Task: estimate the r²SCAN ΔSCF on r²SCAN+rVV10 geometries result for a surface W atom (bonded to 10 W, and to C of the adsorbate; level with the adsorbate-free surface's top heavy atom; one of 3 alike) beside reacted tricarbonyl(2,3-dimethylbutadiene)ruthenium (split into C8H10O2Ru (on W) and CO (on W)) on clean (110) surface of tungsten (areal coverage of 0.88 per square nanometer) (remark: its lab check passed, but had no case like this; other products may be lower).
Answer: Fermi-referenced W 4f7/2 XPS binding energy calibrated to a single measured peak 31.09 eV, XPS chemical shift of W 4f7/2 from the substrate component -0.30 eV, ΔBE_initial(W 4f7/2) vs. substrate peak -0.14 eV and ΔBE_final(W 4f7/2) vs. substrate peak -0.16 eV